DFT results

crystal  space group  case  theory  remark  result
cubic BN  F-43m  B-on-N antisite (BN), charge +1, spin 1/2, about Cs symmetry, nucleus: N with 4 B at 1.55 to 1.57 Å, 2.54 Å from the atom with the most spin, mean of 2 alike  PBEsol on HSE06 geometries  the ground state is unsure  isotropic part of the nitrogen-14 hyperfine tensor 5.59 MHz; ¹⁴N dipolar HFCC A_dip (A∥ = A_iso + 2A_dip) 2.60 MHz; ¹⁴N quadrupole coupling constant e²qQ/h 0.22 MHz; Voronoi spin population of the atom 0.042 electrons
SiH(NMe2)3 adsorbed on bare TiN(111), ending in Ti  -  molecularly adsorbed at 1.08 per nm²  r2SCAN+rVV10  this method missed its lab check; the slab's magnetism is unchecked; the slab's magnetism is probably much exaggerated; at best metastable, as a reacted form is lower in r2SCAN+rVV10  adsorption energy (negative if bound) -1.99 eV
2H-AlN  -  Al-site Pd (PdAl), charge +2, spin 1/2, about Cs symmetry, nucleus: Al with 4 N at 1.86 to 1.94 Å, 3.14 Å from the atom with the most spin, mean of 4 alike  r2SCAN on HSE06 geometries  -  ²⁷Al quadrupolar coupling constant 7.26 MHz; Voronoi spin population of the atom 0.000 electrons
amorphous In-Ga oxide (In:Ga = 1:5)  -  O atom (neighbours Ga at 1.86 Å (which has 5 O), In at 2.06 Å (6 O), In at 2.06 Å (3 O); 3.83 Å from the defect) at an O vacancy (charge +1; the missing O was bonded to 1 In and 2 Ga; nearest metals In at 2.1 Å, Ga at 2.2 Å, Ga at 2.4 Å, Ga at 2.8 Å and Ga at 2.8 Å)  LAK on r2SCAN geometries  a learned potential made the glass; this form is never the stable one in HSE06  local s spin magnetization inside the PAW sphere 0.008 electrons; p-orbital spin population in the atom's PAW sphere 0.061 electrons
cubic CoSi2  Fm-3m  Zn in solid solution, chemical potentials bounded by the elemental phases or spontaneous vacancy formation, competing compounds not considered  optB86b-vdW on r2SCAN geometries  the same calculation in r2SCAN missed its lab check; this route is in doubt  equilibrium activation energy for diffusion by the Si vacancy mechanism, relative to its most stable site (Co-rich limit) 2.80 eV; equilibrium E_a for Si-vacancy-assisted diffusion from the ground-state site, Si-rich 3.78 eV
bixbyite In2O3  Ia-3  Al on In's site next to Mg on In's site, charge 0, spin 1/2, on the In site with 6 O at a mean 2.18 Å and the In site with 6 O at a mean 2.19 Å, about C1 symmetry, nucleus: In with 6 O at 2.10 to 2.28 Å, 4.67 Å from the atom with the most spin  DFT-HSE06  a lower, rearranged state exists; the isotropic part lacks core polarization  principal ¹¹⁵In hyperfine coupling constant of smallest magnitude -45.7 MHz; indium-115 hyperfine tensor eigenvalue with the second-largest absolute value -54.9 MHz; largest-magnitude principal component of the indium-115 hyperfine interaction -56.0 MHz
4H-SiC  P63mc  Ti–O complex (Ti_Si–O_i), 4H polytype, charge +1, spin 1/2, on the quasi-cubic site of Si, about Cs symmetry, nucleus: Si with 1 O at 1.69 Å and 3 C at 1.83 to 1.86 Å, 2.67 Å from the atom with the most spin  PBEsol on HSE06 geometries  -  Voronoi spin population of the atom 0.011 electrons
amorphous In-Ga-Zn-O (In:Ga:Zn = 1:4:1)  -  O atom (bonded to 3 Ga at 1.86 to 1.91 Å), pristine, quenched model 3  LAK on r2SCAN geometries  such values missed their lab check; a learned potential made the glass  oxygen-17 quadrupolar coupling C_Q 4.95 MHz
bare m-HfO2(-111) surface  -  surface Hf atom (bonded to 6 O, and to O of the adsorbate; 1.4 Å below the adsorbate-free surface's top heavy atom; one of 2 alike) beside the adsorbed product of the step CCTBA → CO* + C11H10Co2O5* (CCTBA dissociates at its Co-C bond), surface coverage 0.76 nm⁻²  PBEsol ΔSCF on r2SCAN+rVV10 geometries  its lab check passed, but had no case like this; its calibration, in a metal, may not carry over; the product may have lower forms; less sure for a transition metal in a compound  Hf 4f7/2 core-level binding energy (CLBE, from the surface's pre-adsorption vacuum level, aligned to one measured peak) 21.37 eV
beta-Si3N4 (0001) (clean surface)  -  C atom (bonded to N and 3 C; C-N 1.48 Å, C-C 1.54 to 1.57 Å) of intact adsorbed W(NtBu)2(NMe2)2, surface coverage 0.67 nm⁻²  r2SCAN on r2SCAN+rVV10 geometries  the surface is metastable, as it has a lower form; partly dissociated, with a bond stretched by over 18%  net Bader charge of the carbon atom in the ground state 0.38 e; Bader atomic charge q(C) in the core-hole final state, hole charge counted -0.63 e; change in adsorbate Bader electron population from the ground state to the core-hole state (overestimates electron transfer) 0.29
ScF3(100) at its fivefold site  -  ligand transfer F* + BCl3 → Cl* + BFCl2, which hands Cl to a top Sc atom (originally bonded to 5 F; already with 2 Cl in place of as many F), 1.62 nm² cell  rev-vdW-DF2//r2SCAN+rVV10  not checked against measurements; other bonds change too  ΔE (separated reactants → separated products) -0.55 eV; energy of the adsorbed products relative to the separated reactants, before desorption -1.56 eV; energy change on desorption of the gaseous product 1.01 eV
O3 on a 2×2 InP(100) surface terminated in P dimers, one H per dimer  -  molecularly adsorbed at 0.72 per nm²  r2SCAN+rVV10  not checked against measurements; at best metastable, as a reacted form is lower in r2SCAN+rVV10; a bond of the surface opens  adsorption energy (negative if bound) -2.90 eV